Relaxed structures from a DFT study of Cl at the coincidence interface of Ru(0001) with O-terminated α-quartz SiO2(0001)

They can include metastable forms and reference structures, such as a clean host or a free molecule. Learned potentials proposed many of the starting structures, and made any amorphous part.

A periodic cell (ClO48Ru90Si20), relaxed in r2SCAN with the first 25 atoms held:
159
Lattice="9.4652 2.342 0 -6.7608 7.0261 0 0.3336 -0.0335 25.4261" pbc="T T T"
Si 2.09 1.326 21.896
Si 6.592 3.058 21.914
Si 3.557 6.033 21.892
Si -1.089 5.077 21.99
O 6.552 4.449 22.728
O 3.452 4.636 22.679
O 1.813 2.608 22.83
O -4.709 7.048 22.891
O 6.249 1.89 23.028
O -1.665 6.231 23.013
O 3.222 7.204 22.991
O -0.812 3.856 23.058
Ru -3.401 7.061 24.588
Ru -0.599 7.055 24.646
Ru 7.449 2.318 24.739
Ru -0.624 2.4 24.715
Ru 2.076 2.408 24.726
Ru 4.856 2.367 24.683
Ru -1.95 4.682 24.677
Ru 0.694 4.678 24.705
Ru 3.458 4.68 24.659
Ru 6.185 4.686 24.655
Ru 2.101 7.044 24.679
Ru -5.979 7.071 24.673
Ru 4.692 7.06 24.674
Ru 1.764 0.833 1.284
Ru -2.317 3.177 1.302
Ru 0.403 3.174 1.321
Ru 3.116 3.179 1.301
Ru 5.807 3.2 1.316
Ru 8.524 3.174 1.296
Ru -3.66 5.537 1.264
Ru -0.961 5.54 1.286
Ru 1.752 5.516 1.277
Ru 4.463 5.524 1.279
Ru -2.3 7.857 1.28
Ru 0.4 7.863 1.328
Ru 3.088 7.869 1.31
Ru -0.949 2.398 3.439
Ru 1.765 2.402 3.443
Ru 4.454 2.4 3.423
Ru 7.17 2.41 3.445
Ru -2.315 4.748 3.417
Ru 0.41 4.748 3.42
Ru 3.108 4.744 3.437
Ru 5.8 4.751 3.429
Ru -6.356 7.093 3.433
Ru -3.65 7.089 3.424
Ru -0.953 7.088 3.432
Ru 1.755 7.076 3.431
Ru 4.462 7.083 3.42
Ru 1.764 0.837 5.574
Ru -2.302 3.183 5.559
Ru 0.408 3.182 5.575
Ru 3.112 3.184 5.571
Ru 5.812 3.181 5.58
Ru 8.523 3.177 5.578
Ru -3.656 5.527 5.563
Ru -0.952 5.528 5.561
Ru 1.759 5.519 5.582
Ru 4.461 5.525 5.567
Ru -2.302 7.865 5.584
Ru 0.402 7.862 5.565
Ru 3.109 7.861 5.584
Ru -0.944 2.401 7.69
Ru 1.76 2.398 7.712
Ru 4.466 2.398 7.709
Ru 7.175 2.397 7.706
Ru -2.288 4.746 7.699
Ru 0.405 4.746 7.689
Ru 3.118 4.742 7.722
Ru 5.813 4.736 7.701
Ru -6.34 7.089 7.71
Ru -3.641 7.088 7.726
Ru -0.96 7.094 7.714
Ru 1.755 7.083 7.704
Ru 4.471 7.072 7.698
Ru 1.809 0.845 9.82
Ru -2.291 3.177 9.796
Ru 0.418 3.171 9.786
Ru 3.108 3.198 9.819
Ru 5.838 3.166 9.837
Ru 8.53 3.194 9.819
Ru -3.639 5.526 9.84
Ru 1.787 5.509 9.831
Ru -0.954 5.55 9.829
Ru 0.391 7.849 9.838
Ru 3.115 7.828 9.797
Ru 4.459 5.484 9.857
Ru -2.307 7.858 9.905
Ru -2.284 4.67 11.845
Ru 0.432 4.706 11.8
Ru -6.432 6.999 11.822
Ru 1.753 7.104 11.842
Ru 4.438 7.088 11.843
Ru -0.924 2.407 11.879
Ru 7.246 2.416 11.875
Ru 4.497 2.566 11.891
Ru 5.907 4.779 11.874
Ru -0.845 6.986 12.001
Ru -3.617 6.866 12.057
Ru 3.047 4.739 12.154
Cl 1.726 1.763 12.574
O -2.18 8.084 13.37
O -3.031 3.673 13.541
O 8.79 2.14 13.589
O 1.504 4.582 13.575
O 3.932 3.46 13.664
O -4.574 5.75 13.705
O 0.421 6.931 13.653
O -0.872 2.356 13.854
Si 4.42 2.206 14.588
Si -3.747 4.667 14.608
Si 1.001 5.756 14.616
Si -0.445 1.026 14.655
O 1.06 1.189 15.207
O 5.831 2.654 15.187
O -2.625 5.406 15.508
O 2.214 6.388 15.46
O -0.041 5.086 15.638
O 4.795 6.119 15.586
O 3.511 1.659 15.783
O 8.247 2.962 16.009
Si 2.051 1.367 16.438
Si 6.774 2.587 16.492
Si -1.406 4.969 16.481
Si 3.442 6.073 16.455
O -1.6 3.463 17.029
O 3.261 4.606 17.096
O -0.064 8.12 17.076
O -4.685 7.058 17.328
O 1.645 2.598 17.405
O 6.392 3.67 17.629
O 3.488 7.14 17.651
O -1.379 5.962 17.754
Si -2.268 2.603 18.23
Si 2.372 3.808 18.187
Si -0.77 7.348 18.304
Si -5.461 6.127 18.394
O 4.795 1.205 18.904
O 1.243 4.747 18.864
O 6.09 5.837 18.982
O 2.67 9.143 19.01
O -1.126 2.141 19.278
O 3.312 3.29 19.378
O 0.343 7.108 19.447
O -4.38 5.817 19.559
Si 1.151 5.851 20.048
Si -0.424 0.923 20.08
Si 4.301 2.221 20.052
Si -3.573 4.559 20.173
O 2.623 6.225 20.574
O 0.965 1.38 20.742
O 5.535 3.021 20.699
O -2.117 4.932 20.767
O 3.542 1.374 21.191
O 8.047 2.751 21.249
O 0.357 5.352 21.357
O 5.059 6.289 21.387

A periodic cell (ClO48Ru90Si20), relaxed in r2SCAN with the first 25 atoms held:
159
Lattice="9.4652 2.342 0 -6.7608 7.0261 0 0.3336 -0.0335 25.4261" pbc="T T T"
Si 2.09 1.326 21.896
Si 6.592 3.058 21.914
Si 3.557 6.033 21.892
Si -1.089 5.077 21.99
O 6.552 4.449 22.728
O 3.452 4.636 22.679
O 1.813 2.608 22.83
O -4.709 7.048 22.891
O 6.249 1.89 23.028
O -1.665 6.231 23.013
O 3.222 7.204 22.991
O -0.812 3.856 23.058
Ru -3.401 7.061 24.588
Ru -0.599 7.055 24.646
Ru 7.449 2.318 24.739
Ru -0.624 2.4 24.715
Ru 2.076 2.408 24.726
Ru 4.856 2.367 24.683
Ru -1.95 4.682 24.677
Ru 0.694 4.678 24.705
Ru 3.458 4.68 24.659
Ru 6.185 4.686 24.655
Ru 2.101 7.044 24.679
Ru -5.979 7.071 24.673
Ru 4.692 7.06 24.674
Ru 1.765 0.837 1.287
Ru -2.317 3.183 1.299
Ru 0.403 3.18 1.324
Ru 3.117 3.183 1.304
Ru 5.808 3.206 1.315
Ru 8.525 3.179 1.296
Ru -3.659 5.542 1.26
Ru -0.96 5.545 1.28
Ru 1.754 5.523 1.278
Ru 4.465 5.53 1.279
Ru -2.298 7.862 1.28
Ru 0.401 7.868 1.329
Ru 3.088 7.876 1.31
Ru -0.951 2.415 3.438
Ru 1.767 2.413 3.43
Ru 4.458 2.411 3.432
Ru 7.171 2.421 3.442
Ru -2.31 4.761 3.433
Ru 0.411 4.76 3.421
Ru 3.112 4.757 3.434
Ru 5.803 4.767 3.428
Ru -6.353 7.108 3.433
Ru -3.645 7.097 3.42
Ru -0.953 7.098 3.43
Ru 1.757 7.089 3.429
Ru 4.467 7.095 3.42
Ru 1.768 0.858 5.568
Ru -2.297 3.204 5.564
Ru 0.411 3.204 5.583
Ru 3.121 3.203 5.569
Ru 5.814 3.2 5.576
Ru 8.525 3.199 5.559
Ru -3.647 5.546 5.566
Ru -0.944 5.543 5.565
Ru 1.765 5.54 5.569
Ru 4.47 5.546 5.585
Ru -2.293 7.883 5.584
Ru 0.406 7.883 5.561
Ru 3.116 7.887 5.572
Ru 0.427 0.101 7.695
Ru -0.946 2.435 7.695
Ru 1.771 2.423 7.702
Ru 4.479 2.414 7.73
Ru 7.167 2.43 7.705
Ru -2.288 4.763 7.721
Ru 0.407 4.768 7.702
Ru 3.134 4.767 7.714
Ru 5.823 4.765 7.705
Ru -3.634 7.106 7.703
Ru -0.948 7.113 7.715
Ru 1.763 7.118 7.685
Ru 4.476 7.107 7.702
Ru 1.807 0.861 9.837
Ru -2.308 3.221 9.84
Ru 0.401 3.186 9.816
Ru 3.149 3.218 9.836
Ru 8.519 3.229 9.799
Ru -3.63 5.548 9.834
Ru -0.967 5.568 9.816
Ru 1.801 5.559 9.789
Ru 0.403 7.886 9.821
Ru 3.115 7.911 9.779
Ru 5.826 3.192 9.86
Ru 4.48 5.54 9.859
Ru -2.301 7.869 9.92
Ru 0.37 0.108 11.795
Ru 1.794 2.416 11.845
Ru 0.542 4.736 11.793
Ru 1.77 7.137 11.811
Ru 4.425 7.147 11.828
Ru -0.918 2.431 11.889
Ru 7.261 2.431 11.863
Ru 4.48 2.559 11.946
Ru 3.031 4.774 11.897
Ru 5.786 4.806 11.955
Ru -3.73 6.99 12.031
Ru -0.784 7.139 12.021
Cl -1.548 4.95 12.8
O -2.267 7.913 13.371
O 8.916 2.158 13.56
O 1.6 4.686 13.58
O -4.423 5.468 13.628
O 0.5 7.042 13.669
O -0.797 2.382 13.847
O 3.688 3.165 13.762
O 6.054 5.362 13.781
Si -0.355 1.041 14.618
Si 4.384 2.008 14.642
Si -3.777 4.343 14.646
Si 1.046 5.831 14.617
O 1.18 1.237 15.097
O 5.827 2.509 15.142
O -2.597 5.118 15.44
O 2.212 6.477 15.515
O 0.003 5.122 15.62
O 4.748 6.128 15.821
O 3.595 1.407 15.909
O 8.29 2.964 15.941
Si 2.067 1.212 16.439
Si 6.81 2.575 16.427
Si -1.36 4.912 16.447
Si 3.345 6.019 16.561
O 3.082 4.502 17.037
O -1.438 3.434 17.093
O 0.006 8.143 17.099
O -4.873 6.833 17.194
O 1.671 2.384 17.485
O 6.416 3.702 17.522
O -1.42 5.994 17.646
O 3.345 6.963 17.861
Si -2.237 2.585 18.215
Si 2.323 3.68 18.2
Si -0.75 7.323 18.262
Si -5.54 6.015 18.419
O 4.83 1.162 18.921
O 1.2 4.59 18.929
O 6.119 5.834 18.952
O 2.644 9.1 19.054
O -1.165 2.082 19.312
O 3.36 3.265 19.35
O 0.358 7.004 19.387
O -4.375 5.804 19.529
Si 4.325 2.193 20.047
Si 1.153 5.772 20.042
Si -0.429 0.891 20.11
Si -3.565 4.548 20.15
O 2.616 6.177 20.576
O 0.967 1.373 20.742
O 5.554 3.007 20.688
O -2.116 4.928 20.764
O 3.545 1.373 21.194
O 8.063 2.73 21.299
O 0.36 5.353 21.379
O 5.054 6.286 21.364

A slab (ClO48Ru91Si20), relaxed in r2SCAN with the first 25 atoms held:
160
Lattice="9.4652 2.342 0 -6.7608 7.0261 0 0 0 37.14" pbc="T T F"
Si 2.09 1.326 15.209
Si 6.592 3.058 15.228
Si 3.557 6.033 15.206
Si -1.089 5.077 15.303
O 6.552 4.449 16.041
O 3.452 4.636 15.992
O 1.813 2.608 16.143
O -4.709 7.048 16.205
O 6.249 1.89 16.342
O -1.665 6.231 16.326
O 3.222 7.204 16.305
O -0.812 3.856 16.372
Ru -3.401 7.061 17.901
Ru -0.624 2.4 18.028
Ru 2.076 2.408 18.04
Ru 4.856 2.367 17.996
Ru -1.95 4.682 17.99
Ru 0.694 4.678 18.018
Ru 3.458 4.68 17.973
Ru 6.185 4.686 17.969
Ru 2.101 7.044 17.993
Ru -5.979 7.071 17.987
Ru -0.599 7.055 17.959
Ru 4.692 7.06 17.988
Ru 7.449 2.318 18.052
O -1.033 1.628 6.492
O 3.566 2.68 6.598
O -4.165 4.875 6.565
O 0.587 6.057 6.553
O 0.006 7.231 7.492
O -1.491 2.721 7.585
O 3.094 3.81 7.645
O -4.771 6 7.551
Si -0.614 1.427 8.041
Si 4.041 2.585 8.143
Si -3.835 4.811 8.146
Si 0.909 6.045 8.138
O 0.887 1.572 8.548
O 5.552 2.847 8.575
O -2.409 5.197 8.743
O 2.352 6.386 8.726
O 8.145 2.683 8.993
O 4.94 6.064 9.122
O 3.419 1.509 9.171
O 0.195 5.01 9.152
Si 6.69 2.544 9.673
Si 1.92 1.339 9.759
Si -1.266 4.867 9.827
Si 3.474 5.972 9.803
O -0.192 8.075 10.269
O -1.429 3.365 10.398
O 3.215 4.482 10.376
O -4.97 6.911 10.442
O 1.646 2.45 10.906
O 6.557 3.593 10.9
O -1.409 5.906 11.065
O 3.4 6.971 11.068
Si 2.362 3.743 11.545
Si -2.197 2.54 11.56
Si -0.807 7.319 11.56
Si -5.543 6.025 11.674
O 1.248 4.707 12.206
O -1.98 8.198 12.218
O 6.14 5.79 12.264
O 2.642 9.069 12.365
O -1.116 2.097 12.67
O 3.36 3.315 12.726
O 0.359 7.098 12.661
O -4.347 5.788 12.751
Si 1.145 5.862 13.338
Si -0.417 0.861 13.432
Si 4.317 2.202 13.368
Si -3.562 4.54 13.432
O 2.6 6.241 13.905
O 0.984 1.333 14.049
O 5.571 2.992 13.992
O -2.131 4.924 14.085
O 3.552 1.376 14.519
O 8.067 2.717 14.622
O 5.039 6.292 14.642
O 0.335 5.394 14.652
Ru -0.61 0.801 20.036
Ru 2.095 0.8 20.028
Ru -1.985 3.145 20.041
Ru 3.448 3.147 20.045
Ru -3.328 5.505 20.005
Ru -0.628 5.506 20.025
Ru 2.084 5.487 20.018
Ru 4.795 5.492 20.019
Ru -1.967 7.826 20.02
Ru 3.419 7.838 20.049
Ru 0.734 3.143 20.062
Ru 6.14 3.169 20.056
Ru 0.733 7.83 20.069
Ru -0.625 2.37 22.184
Ru 2.092 2.37 22.173
Ru 4.785 2.37 22.171
Ru 7.498 2.381 22.187
Ru -1.984 4.718 22.158
Ru 0.739 4.718 22.168
Ru 3.438 4.716 22.175
Ru 6.129 4.724 22.175
Ru 2.083 7.048 22.174
Ru -6.028 7.063 22.178
Ru -3.32 7.058 22.164
Ru -0.623 7.056 22.17
Ru 4.791 7.054 22.166
Ru -0.618 0.813 24.319
Ru 2.087 0.811 24.323
Ru -1.971 3.155 24.318
Ru 0.733 3.156 24.322
Ru 3.435 3.156 24.318
Ru 6.139 3.153 24.323
Ru -3.326 5.498 24.314
Ru -0.62 5.494 24.313
Ru 2.085 5.493 24.32
Ru 4.786 5.498 24.319
Ru -1.973 7.836 24.319
Ru 0.731 7.838 24.318
Ru 3.437 7.836 24.321
Ru -1.971 4.715 26.445
Ru 6.139 4.718 26.445
Ru -6.026 7.06 26.45
Ru -3.322 7.059 26.448
Ru -0.62 7.055 26.446
Ru 4.786 7.058 26.448
Ru -0.619 2.377 26.456
Ru 2.085 2.372 26.462
Ru 4.786 2.374 26.453
Ru 7.492 2.373 26.452
Ru 0.729 4.717 26.459
Ru 3.438 4.717 26.465
Ru 2.086 7.055 26.451
Ru -0.617 0.815 28.584
Ru 2.087 0.805 28.591
Ru 0.727 3.149 28.59
Ru -1.973 3.152 28.591
Ru 3.444 3.152 28.59
Ru 6.137 3.157 28.585
Ru -3.323 5.497 28.596
Ru -0.629 5.498 28.59
Ru 2.083 5.506 28.588
Ru 4.796 5.502 28.589
Ru -1.968 7.839 28.593
Ru 0.734 7.834 28.585
Ru 3.435 7.84 28.593
Ru -0.659 2.353 30.632
Ru 2.089 2.378 30.65
Ru 4.827 2.354 30.633
Ru 7.493 2.375 30.634
Ru -1.986 4.722 30.634
Ru 0.73 4.707 30.648
Ru 6.152 4.715 30.632
Ru -6.035 7.049 30.632
Ru -3.319 7.045 30.634
Ru -0.628 7.07 30.632
Ru 2.086 7.103 30.632
Ru 4.797 7.068 30.634
Ru 3.433 4.724 30.651
Cl 2.082 3.933 32.58

A slab (ClO48Ru91Si20), relaxed in r2SCAN with the first 25 atoms held:
160
Lattice="9.4652 2.342 0 -6.7608 7.0261 0 0 0 37.14" pbc="T T F"
Si 2.09 1.326 15.209
Si 6.592 3.058 15.228
Si 3.557 6.033 15.206
Si -1.089 5.077 15.303
O 6.552 4.449 16.041
O 3.452 4.636 15.992
O 1.813 2.608 16.143
O -4.709 7.048 16.205
O 6.249 1.89 16.342
O -1.665 6.231 16.326
O 3.222 7.204 16.305
O -0.812 3.856 16.372
Ru -3.401 7.061 17.901
Ru -0.624 2.4 18.028
Ru 2.076 2.408 18.04
Ru 4.856 2.367 17.996
Ru -1.95 4.682 17.99
Ru 0.694 4.678 18.018
Ru 3.458 4.68 17.973
Ru 6.185 4.686 17.969
Ru 2.101 7.044 17.993
Ru -5.979 7.071 17.987
Ru -0.599 7.055 17.959
Ru 4.692 7.06 17.988
Ru 7.449 2.318 18.052
O -1.026 1.622 6.493
O 3.567 2.664 6.601
O -4.175 4.888 6.57
O 0.579 6.058 6.556
O -0.004 7.229 7.497
O -1.489 2.717 7.585
O 3.101 3.801 7.644
O -4.784 6.006 7.563
Si -0.61 1.425 8.044
Si 4.045 2.575 8.145
Si 0.9 6.043 8.141
Si -3.845 4.815 8.15
O 0.889 1.577 8.554
O 5.558 2.833 8.573
O -2.418 5.198 8.749
O 2.343 6.382 8.73
O 8.15 2.68 8.996
O 4.933 6.061 9.121
O 3.422 1.505 9.179
O 0.187 5.006 9.152
Si 6.694 2.537 9.674
Si 1.921 1.337 9.764
Si -1.273 4.866 9.829
Si 3.468 5.969 9.804
O -0.184 8.069 10.273
O -1.436 3.364 10.399
O 3.21 4.477 10.376
O -4.975 6.906 10.442
O 1.648 2.444 10.914
O 6.555 3.589 10.899
O -1.411 5.904 11.068
O 3.396 6.967 11.07
Si 2.36 3.741 11.548
Si -2.2 2.535 11.561
Si -0.808 7.317 11.562
Si -5.544 6.021 11.675
O 1.246 4.706 12.207
O -1.981 8.201 12.215
O 6.137 5.781 12.27
O 2.642 9.062 12.37
O -1.114 2.091 12.665
O 3.359 3.318 12.731
O -4.344 5.784 12.747
O 0.355 7.096 12.667
Si 1.145 5.86 13.34
Si -0.416 0.858 13.432
Si 4.317 2.202 13.368
Si -3.562 4.537 13.433
O 2.601 6.24 13.905
O 0.984 1.334 14.049
O 5.573 2.99 13.991
O -2.129 4.922 14.083
O 3.552 1.374 14.519
O 8.068 2.717 14.624
O 5.039 6.295 14.645
O 0.337 5.393 14.656
Ru -0.61 0.802 20.035
Ru 2.095 0.801 20.028
Ru -1.985 3.145 20.041
Ru 3.447 3.147 20.046
Ru -3.328 5.505 20.004
Ru -0.628 5.506 20.026
Ru 2.084 5.487 20.018
Ru 4.794 5.493 20.016
Ru -1.968 7.826 20.02
Ru 3.419 7.839 20.049
Ru 0.734 3.143 20.063
Ru 6.14 3.169 20.056
Ru 0.733 7.832 20.07
Ru -0.624 2.371 22.186
Ru 2.091 2.371 22.175
Ru 4.783 2.37 22.168
Ru 7.498 2.382 22.186
Ru -1.984 4.719 22.156
Ru 0.738 4.718 22.169
Ru 3.438 4.716 22.176
Ru 6.129 4.726 22.176
Ru 2.082 7.048 22.171
Ru -6.029 7.064 22.18
Ru -3.321 7.058 22.166
Ru -0.623 7.057 22.17
Ru 4.79 7.054 22.167
Ru -0.618 0.813 24.319
Ru 2.086 0.811 24.322
Ru -1.974 3.155 24.319
Ru 0.73 3.155 24.321
Ru 3.436 3.157 24.319
Ru 6.138 3.155 24.324
Ru -3.328 5.498 24.316
Ru -0.624 5.495 24.311
Ru 2.084 5.495 24.321
Ru 4.785 5.5 24.313
Ru -1.974 7.838 24.318
Ru 0.731 7.839 24.317
Ru 3.437 7.837 24.322
Ru 4.787 2.376 26.446
Ru -1.974 4.717 26.444
Ru -0.621 7.058 26.445
Ru 2.085 7.059 26.444
Ru -0.626 2.377 26.457
Ru 2.087 2.377 26.455
Ru 7.487 2.376 26.457
Ru 0.733 4.719 26.451
Ru 3.434 4.716 26.461
Ru 6.14 4.716 26.455
Ru -6.029 7.055 26.457
Ru -3.325 7.054 26.454
Ru 4.787 7.061 26.457
Ru -0.618 0.811 28.585
Ru 2.083 0.819 28.585
Ru -1.971 3.155 28.595
Ru 0.728 3.153 28.585
Ru 3.432 3.154 28.595
Ru 6.143 3.155 28.595
Ru -3.327 5.501 28.595
Ru -0.621 5.496 28.588
Ru 2.08 5.495 28.593
Ru 4.787 5.498 28.567
Ru -1.974 7.839 28.589
Ru 0.732 7.841 28.588
Ru 3.435 7.842 28.597
Ru 4.79 2.329 30.624
Ru -0.614 2.367 30.635
Ru 2.07 2.376 30.635
Ru 7.5 2.377 30.633
Ru -1.934 4.746 30.624
Ru 0.726 4.708 30.632
Ru -6.026 7.072 30.635
Ru -3.33 7.067 30.631
Ru -0.622 7.061 30.634
Ru 2.041 7.082 30.624
Ru 3.426 4.709 30.66
Ru 6.149 4.717 30.657
Ru 4.785 7.069 30.659
Cl 4.787 5.499 32.569
